Simulation summary

Task: estimate the r2SCAN+rVV10 result for the Ba-Cu compound Ba2Cu (I4/mmm).
Answer: σ_abs/V for a small spherical nanoparticle in water at λ = 400–700 nm 32 μm²/μm³ and σ_abs/V for a small spherical nanoparticle in water at λ = 700–1350 nm 7.1 μm²/μm³

Q: What does r2SCAN meta-GGA give for C2NOTi4 (R-3m)?
A: The σ_abs/V for a small spherical nanoparticle in water at λ = 400–700 nm is 21 μm²/μm³ and the σ_abs/V for a small spherical nanoparticle in water at λ = 700–1350 nm is 9.0 μm²/μm³.

Task: estimate the r2SCAN meta-GGA result for the Mo-Rh-Cu compound MoRhCu (Imm2).
Answer: σ_abs/V for a small spherical nanoparticle in water at λ = 400–700 nm 8.6 μm²/μm³ and σ_abs/V for a small spherical nanoparticle in water at λ = 700–1350 nm 3.9 μm²/μm³

Q: What does r2SCAN meta-GGA give for TiNiRuIr (Pmmm)?
A: The σ_abs/V for a small spherical nanoparticle in water at λ = 400–700 nm is 6.9 μm²/μm³ and the σ_abs/V for a small spherical nanoparticle in water at λ = 700–1350 nm is 3.3 μm²/μm³.

Q: What does r2SCAN meta-GGA give for manganese copper antimonide (MnCuSb2) (Amm2)?
A: The σ_abs/V for a small spherical nanoparticle in water at λ = 400–700 nm is 14 μm²/μm³ and the σ_abs/V for a small spherical nanoparticle in water at λ = 700–1350 nm is 4.0 μm²/μm³.

Q: What does r2SCAN meta-GGA give for the Sr-Ca-Al compound SrCa2Al4 (Immm)?
A: The σ_abs/V for a small spherical nanoparticle in water at λ = 400–700 nm is 26 μm²/μm³ and the σ_abs/V for a small spherical nanoparticle in water at λ = 700–1350 nm is 5.1 μm²/μm³.

Q: What does r2SCAN meta-GGA give for strontium iridium gold antimonide (Sr2Ir3AuSb4) (P-4m2)?
A: The σ_abs/V for a small spherical nanoparticle in water at λ = 400–700 nm is 26 μm²/μm³ and the σ_abs/V for a small spherical nanoparticle in water at λ = 700–1350 nm is 7.3 μm²/μm³.

Task: estimate the r2SCAN meta-GGA result for the Sc-Ru-Ir-Al compound ScRuIrAl (F-43m).
Answer: σ_abs/V for a small spherical nanoparticle in water at λ = 400–700 nm 15 μm²/μm³ and σ_abs/V for a small spherical nanoparticle in water at λ = 700–1350 nm 9.9 μm²/μm³

Q: What does r2SCAN meta-GGA give for the Sc-Ru-Ga compound Sc2Ru2Ga (P4/mbm)?
A: The σ_abs/V for a small spherical nanoparticle in water at λ = 400–700 nm is 11 μm²/μm³ and the σ_abs/V for a small spherical nanoparticle in water at λ = 700–1350 nm is 3.5 μm²/μm³.

Q: What does r2SCAN+rVV10 give for barium zirconium antimonide (BaZrSb2) (R-3m)?
A: The σ_abs/V for a small spherical nanoparticle in water at λ = 400–700 nm is 14 μm²/μm³ and the σ_abs/V for a small spherical nanoparticle in water at λ = 700–1350 nm is 6.7 μm²/μm³.

Task: estimate the r2SCAN meta-GGA result for the Mg-Pt-Au compound Mg7Pt2Au2 (Imm2).
Answer: σ_abs/V for a small spherical nanoparticle in water at λ = 400–700 nm 20 μm²/μm³ and σ_abs/V for a small spherical nanoparticle in water at λ = 700–1350 nm 3.0 μm²/μm³

Q: What does r2SCAN meta-GGA give for niobium rhodium boride (Nb2Rh6B) (Fm-3m)?
A: The σ_abs/V for a small spherical nanoparticle in water at λ = 400–700 nm is 5.2 μm²/μm³ and the σ_abs/V for a small spherical nanoparticle in water at λ = 700–1350 nm is 3.2 μm²/μm³.

Task: estimate the r2SCAN meta-GGA result for calcium aluminum silicide (CaAl3Si) (I4mm).
Answer: σ_abs/V for a small spherical nanoparticle in water at λ = 400–700 nm 10 μm²/μm³ and σ_abs/V for a small spherical nanoparticle in water at λ = 700–1350 nm 5.1 μm²/μm³

Q: What does r2SCAN meta-GGA give for the V-Cr-Ru compound V5CrRu2 (I4/mmm)?
A: The σ_abs/V for a small spherical nanoparticle in water at λ = 400–700 nm is 7.5 μm²/μm³ and the σ_abs/V for a small spherical nanoparticle in water at λ = 700–1350 nm is 3.2 μm²/μm³.

Q: What does r2SCAN meta-GGA give for the La-Pd-In compound La3Pd2In3 (P-62m)?
A: The σ_abs/V for a small spherical nanoparticle in water at λ = 400–700 nm is 21 μm²/μm³ and the σ_abs/V for a small spherical nanoparticle in water at λ = 700–1350 nm is 5.3 μm²/μm³.

Q: What does r2SCAN meta-GGA give for ZrCo4Al (F-43m)?
A: The σ_abs/V for a small spherical nanoparticle in water at λ = 400–700 nm is 13 μm²/μm³ and the σ_abs/V for a small spherical nanoparticle in water at λ = 700–1350 nm is 4.2 μm²/μm³.

Task: estimate the r2SCAN meta-GGA result for BCHf2 (Cmcm).
Answer: σ_abs/V for a small spherical nanoparticle in water at λ = 400–700 nm 13 μm²/μm³ and σ_abs/V for a small spherical nanoparticle in water at λ = 700–1350 nm 7.0 μm²/μm³

Q: What does r2SCAN+rVV10 give for lanthanum bismuth telluride (La5Bi4Te) (Immm)?
A: The σ_abs/V for a small spherical nanoparticle in water at λ = 400–700 nm is 11 μm²/μm³ and the σ_abs/V for a small spherical nanoparticle in water at λ = 700–1350 nm is 2.9 μm²/μm³.

Task: estimate the r2SCAN meta-GGA result for the Y-Ni-Rh-Ga compound YNiRh2Ga4 (R-3m).
Answer: σ_abs/V for a small spherical nanoparticle in water at λ = 400–700 nm 21 μm²/μm³ and σ_abs/V for a small spherical nanoparticle in water at λ = 700–1350 nm 6.1 μm²/μm³

Q: What does r2SCAN meta-GGA give for SrLa3Ni8 (R3m)?
A: The σ_abs/V for a small spherical nanoparticle in water at λ = 400–700 nm is 12 μm²/μm³ and the σ_abs/V for a small spherical nanoparticle in water at λ = 700–1350 nm is 4.2 μm²/μm³.

Task: estimate the r2SCAN meta-GGA result for the Rh-Pd-Pt compound RhPd2Pt (P4/mmm).
Answer: σ_abs/V for a small spherical nanoparticle in water at λ = 400–700 nm 11 μm²/μm³ and σ_abs/V for a small spherical nanoparticle in water at λ = 700–1350 nm 2.4 μm²/μm³

Task: estimate the r2SCAN meta-GGA result for Sc3PdPt2Ga3 (P-62m).
Answer: σ_abs/V for a small spherical nanoparticle in water at λ = 400–700 nm 14 μm²/μm³ and σ_abs/V for a small spherical nanoparticle in water at λ = 700–1350 nm 5.2 μm²/μm³

Q: What does r2SCAN meta-GGA give for the V-W-Ru compound V4W3Ru2 (P-3m1)?
A: The σ_abs/V for a small spherical nanoparticle in water at λ = 400–700 nm is 8.2 μm²/μm³ and the σ_abs/V for a small spherical nanoparticle in water at λ = 700–1350 nm is 3.6 μm²/μm³.

Q: What does r2SCAN meta-GGA give for WPt4Cu (C2/m)?
A: The σ_abs/V for a small spherical nanoparticle in water at λ = 400–700 nm is 11 μm²/μm³ and the σ_abs/V for a small spherical nanoparticle in water at λ = 700–1350 nm is 3.2 μm²/μm³.